Q: What does r2SCAN + harmonic transition-state theory give for trivalent Ge center back-bonded to two Ge atoms and one O atom near the Ge(001)/GeO₂ interface (0.9 Å into the Ge from interface 1, total charge 0, reaction: Ge-H + NH3 → Ge-NH2 + H2) (remark: one path at one site in one model; the bonds that change differ from those named; an end point may not be fully relaxed; may include a change elsewhere in the stack; more than one step, with one saddle converged; the path dips below its start; only H's modes are counted; no tunnelling; not checked against measurements)?
A: The H/D KIE for the forward step at 125 °C is 6.8 and the H/D KIE for the forward step at 400 °C is 3.1.